First-principles data

Compound  Space group  Case  Theory  Remark  Calculated direct band gap [eV]  measured
zinc sulphide  Pmmn, #59  -  MS-B86bl  -  2.537  ZnS (sphalerite, F-43m): band gap 3.7 eV (0 K)
ordered Cd₀.₂₅Zn₀.₇₅Te  R3m, #160  +3% uniaxial strain along [11-20]  DFT (PBEsol)  -  0.774  -
ordered SrGaAlTe₀.₅S₃.₅  Cm, #8  -  r2SCAN0  -  4.715  -
Ag₄I₅Na  I4/mmm, #139  -  PBEsol+D3(BJ)  -  2.109  -
calcium orthogermanate  Fddd, #70  on the lattice of Sr2GeO4  DFT (PBEsol)  -  3.261  -
LaAlBr6  Fm-3m  -  DD-RSH-CAM  -  4.994  -
Ba₂O₆TlV  I4/m, #87  -  DFT (r2SCAN)  doubtful  1.791  -
GaAl2BN4  I-4  -  rSCAN  -  3.724  -